The reaction Ga(PMe3)2* + 3 F* → GaF3(PMe3)2(g) at the added Ga atom (originally bonded to 6 F) on GaF3(01-12) with one added GaF3 unit (2.01 nm² cell) was studied in RPBE//r2SCAN+rVV10 (remark: not checked against measurements; a state may be metastable), where its E$_{des}$ of the etch product equals 1.38 eV. Within HSE06-D3(BJ)//r2SCAN+rVV10, the reaction Sn(NMe3)2* + 4 F* → Sn vacancy + SnF4(NMe3)2(g) at a top Sn atom (originally bonded to 6 F) on SnF4(001) (1.65 nm² cell) (remark: not checked against measurements; a state may be metastable) is found to have an E$_{des}$ of the etch product of 2.65 eV. The reaction Mn(HCOO)2* → Mn vacancy + Mn(HCOO)2(g) at a top Mn atom (originally bonded to 5 Cl) on MnCl$_{2}$(10$\bar{1}$4) slab (lateral cell area of 1.58 nm²) was studied in rev-vdW-DF2//r2SCAN+rVV10 (remark: not checked against measurements), where its E$_{des}$ of the etch product equals 2.40 eV. Within ωB97M-V//r2SCAN+rVV10, the reaction Cu(DME)* + Cl* → Cu vacancy + CuCl(DME)(g) (DME = 1,2-dimethoxyethane) at a top Cu atom (originally bonded to 3 Cl) on CuCl(110) slab (lateral cell area of 1.60 nm²) (remark: not checked against measurements; the whole slab distorted, so it may not be the real surface) is found to have an E$_{des}$ of the etch product of 2.23 eV. Within HSE06-D3(BJ)//r2SCAN+rVV10, the reaction Zr(NMe3)* + 4 F* → Zr vacancy + ZrF4(NMe3)(g) at a top Zr atom (originally bonded to 6 F; already out on the surface, 6.4 Å from its lattice site) on surface-fluorinated monoclinic ZrO$_{2}$($\bar{1}$11) (F coverage: 18.0 atoms/nm²) (with surface reconstruction, 1.33 nm² surface cell) (remark: not checked against measurements; the surface has many rebuilt forms, and lower ones may exist; the surface is metastable, as it has a lower form) is found to have an E$_{des}$ of the etch product of 3.10 eV. Within ωB97M-V//r2SCAN+rVV10, the reaction Cd(py)* + 2 F* → Cd vacancy + CdF2(py)(g) (py = pyridine) at a top Cd atom (originally bonded to 7 F) on CdF2(111) (1.50 nm² cell) (remark: not checked against measurements) is found to have an E$_{des}$ of the etch product of 4.75 eV. The reaction CaCl2(NH3)2* + 2 H* (on O) → Ca vacancy holding 2 H + CaCl2(NH3)2(g) at a top Ca atom (originally bonded to 5 O) on bare CaO(100) (1.37 nm² cell) was studied in rev-vdW-DF2//r2SCAN+rVV10 (remark: not checked against measurements; a state may be metastable), where its E$_{des}$ of the etch product equals 2.79 eV. The reaction CaI* + F* → Ca vacancy + CaFI(g) at a top Ca atom (originally bonded to 7 F) on CaF$_{2}$(111) slab (lateral cell area of 1.52 nm²) was studied in ωB97M-V//r2SCAN+rVV10 (remark: not checked against measurements), where its E$_{des}$ of the etch product equals 6.44 eV. Within RPBE//r2SCAN+rVV10, the reaction GaCl3(CH3CN)* + 3 H* (on O) → Ga vacancy holding 3 H + GaCl3(CH3CN)(g) at a top Ga atom (originally bonded to 3 O) on pristine β-Ga$_{2}$O$_{3}$(010) (lateral cell area of 1.37 nm²) (remark: not checked against measurements; a state may be metastable; the surface is metastable, as it has a lower form) is found to have an E$_{des}$ of the etch product of 1.06 eV. Within r2SCAN+rVV10, the reaction YCl3(py)2* + 3 H* (on O) → Y vacancy holding 3 H + YCl3(py)2(g) (py = pyridine) at a top Y atom (originally bonded to 5 O) on clean Y$_{2}$O$_{3}$(111) slab with the bixbyite structure (lateral cell area of 1.94 nm²) (remark: not checked against measurements; a state may be metastable) is found to have an E$_{des}$ of the etch product of 5.98 eV. The reaction Al(SCH3)2* + F* → Al vacancy + AlF(SCH3)2(g) at a top Al atom (originally bonded to 3 O and 3 F) on fluorinated α-phase Al$_{2}$O$_{3}$(0001) with 15.3 F per square nanometre (lateral cell area of 1.37 nm²) was studied in HSE06-D3(BJ)//r2SCAN+rVV10 (remark: not checked against measurements; a state may be metastable), where its E$_{des}$ of the etch product equals 2.88 eV. Within HSE06-D3(BJ)//r2SCAN+rVV10, the reaction Mg(dmae)2* + 2 H* (on O) → Mg vacancy holding 2 H + Mg(dmae)2(g) (dmae = 2-dimethylaminoethoxide) at a top Mg atom (originally bonded to 5 O) on clean MgO(100) (lateral cell area of 1.41 nm²) (remark: not checked against measurements; a state may be metastable; crowded by its periodic images) is found to have an E$_{des}$ of the etch product of 4.12 eV.